Calculated properties

Compound & Symmetry & Theory & Average of the 6 shortest interatomic distances from the Ge site [angstrom] \\
\hline
Ge1 O5 W1 & Pm & r²SCAN & 1.919 \\
Ge1 Hf1 O8 Si2 & P2 & r²SCAN & 1.906 \\
Ge2 Hf1 O8 Zr1 & Pm & PBE & 1.956 \\
Ge6 S5 Se1 & P2/m & r²SCAN & 2.715 \\